- A-type La2O3, electrons as charge carriers: PBEsol on HSE06 bands (remark: The power factor isn't converged with the carriers' mesh of wavevectors) density of states mass of all valleys at 300 K 1.9 m_e, effective density of states at 300 K 6.6 ×10¹⁹ per cm³, modelled Seebeck coefficient at 1e18 per cm3 at 300 K -530 μV/K, modelled highest power factor at 300 K 4.1 μW/(cm K²), electronic permittivity 4.20, static permittivity 28.4